Mg diffusion along the coincidence interface of Rh(111) with Al-terminated α-Al2O3(0001), matched at 3:1 surface cells, rotated by 30°, Al2O3 strained by -2.2% and -2.2% by r2SCAN (remark: this method missed its lab check; an idealized interface; the cell's two interfaces act on each other across the thin layer) -> energy penalty for substitutional occupancy by Mg relative to its most stable state there 0.06 eV, energy difference between the substitutional Mg–vacancy pair on Rh sites and the most stable state of Mg there 0.00 eV, excess energy of interstitial or interstitialcy Mg over the most favorable Mg state there 0.95 eV
Mg diffusion along the coincidence interface between Ir (111) and the O-terminated (0001) face of α-quartz SiO2, 13:4 coincidence cell, rotation angle 13.9°, SiO2 strained by -0.4% and -0.4% by r2SCAN (remark: this method missed its lab check; an idealized interface) -> energy penalty for substitutional occupancy by Mg relative to its most stable state there 0.00 eV, energy difference between the substitutional Mg–vacancy pair on Ir sites and the most stable state of Mg there 0.12 eV